Computed values

| Compound | Symmetry | System | Theory | Remark | Result |
|---|---|---|---|---|---|
| NpO$_5$Se | - | nitrogen-on-oxygen substitution (site 3 of 3) in a sheet, with 10% nitrogen | DFT-HSE06 | doubtful | electron affinity 5.03 eV |
| Ag6ZrSnSe8 | Amm2 | - | DFT-HSE06 | - | volume 27.6 Å³/atom |
| tungsten molybdenum aluminum nitride (W$_2$Mo$_3$AlN$_6$) | P3m1, no. 156 | neutral tungsten-site vacancy (site 1 of 2), pure-element reservoirs, 48-atom supercell | DFT-r2SCAN | - | defect formation energy 0.42 eV |
| ordered Cd$_{0.375}$Zn$_{0.625}$Te | Pmm2, no. 25 | neutral antisite cadmium on the zinc sublattice (site 1 of 4), pure-element reservoirs, 32-atom supercell | DFT-PBEsol | - | defect formation energy 0.07 eV |
| Lu-Sn compound LuSn$_2$ | - | (001) thin film, approx. thickness 8 Å, Y instead of the outermost Lu | DFT-r2SCAN | - | work function 3.77 eV |
| chalcopyrite zinc germanium diphosphide | I$\bar{4}$2d, no. 122 | cobalt-on-germanium substitution, sublattice concentration 1/8 | r²SCAN+rVV10 | - | substitution energy 1.26 eV |
| magnesium carbodiimide | R$\bar{3}$m, no. 166 | lead-on-magnesium substitution, with 12.5% lead | DFT-HSE06 | - | lattice constant a 3.375 Å; lattice constant c 14.22 Å; mean distance from the doped site to its 6 nearest neighbours 2.491 Å; change in volume per atom 7.125 % |
| GaIS | Pmn2$_1$, no. 31 | - | rVV10 | - | volume 29.6 Å³/atom |
| Pt-Pd-Zn compound Pt$_5$Pd$_2$Zn | C2/m, no. 12 | neutral zinc-site vacancy, pure-element reservoirs, 32-atom supercell | DFT-r2SCAN | - | defect formation energy 2.20 eV |
| Pb4SnSeTe4 | R-3m | - | SOGGA | doubtful | hole mass (harmonic mean over directions) 0.121 m_e |
| Ir-Al compound IrAl$_3$ | Cmcm, no. 63 | (001) facet, slab thickness = 8.4 Å | DFT-r2SCAN | - | surface energy 1.94 J/m2 |
| AsBiNa$_6$(11$\bar{2}$0) surface | P$\bar{6}$m2, no. 187 | slab thickness = 10.5 Å | DFT-HSE06 | - | electron affinity 3.00 eV |
| MnO$_7$Si$_2$Sr$_2$ | P$\bar{4}$2$_1$m, no. 113 | - | DFT-r2SCAN | - | calculated widest gap near the Fermi level 2.423 eV; calculated gap between filled and empty levels 2.423 eV |
| zinc blende mercury(II) selenide | - | tin-on-mercury substitution, sublattice concentration 1/16 | AM05 | - | substitution energy 0.24 eV |
| Ti-Ta-In compound TiTaIn$_2$ | P4/mmm, no. 123 | - | DFT-PBEsol | - | energy of formation -0.05 eV/atom |
| lithium barium gallium phosphide (LiBaGaP$_2$) | C2/m, no. 12 | (110) facet, slab thickness = 7.6 Å | HISS+SOC | - | calculated smallest direct gap 1.963 eV |